Computed values

Formula & Space group & Case & Functional & Remark & m$_e$* [m₀] \\
\hline
Mg4ZnO5 & I4/m & +2% biaxial strain in the (001) plane & LDA & - & 0.32 \\
W$_4$SSe$_7$ & P3m1, trigonal & - & GFN1-xTB (tight binding) & - & 0.69 \\
MgGeN$_2$ & P3m1, trigonal & - & mBJ & - & 0.23 \\
TaNb$_2$PO$_{10}$ & P4mm, tetragonal & - & PBEsol & - & 0.38 \\
Cu$_2$InGaO$_4$ & P-3m1, trigonal & - & PBE+U+D3(BJ) & - & 0.32 \\
K$_2$CuAs & Cmcm, orthorhombic & - & optB88-vdW & - & 0.32 \\
Ga3Al3P5As & Pmm2 & - & PBE & doubtful & 0.19 \\
K$_2$TaSbO$_6$ & P4/mmm, tetragonal & +3% uniaxial deformation along [110] & PBEsol & - & 0.22 \\